| Compound | Case | Theory | Remark | log10 of the site-normalised net rate (s⁻¹) at 150 °C, parallel reactions not considered | log10 of the site-normalised net rate (s⁻¹) at 250 °C, parallel reactions not considered | log10 of the site-normalised net rate (s⁻¹) at 350 °C, parallel reactions not considered | log10 of the site-normalised net rate (s⁻¹) at 450 °C, parallel reactions not considered |
|---|---|---|---|---|---|---|---|
| amorphous SiO2 with a surface F density of 4.1 nm⁻² | reaction HfCp(NMe2)3 → Hf(C5H5)(NMe2)2* + NMe2* (opening one of the surface's Si-O bonds; HfCp(NMe2)3 = (cyclopentadienyl)tris(dimethylamido)hafnium), A = 1.45 nm², P = 10 Pa | transition-state theory on HSE06-D3(BJ)//r2SCAN+rVV10 | r2SCAN+rVV10 missed its lab check on sticking probabilities; one patch of a glass that a learned potential made; the product can fall back, so it assumes a further step that takes 1 s; the slab has a lower form; with estimated vibrations | 1.3 | -2.4 | -4.9 | -6.8 |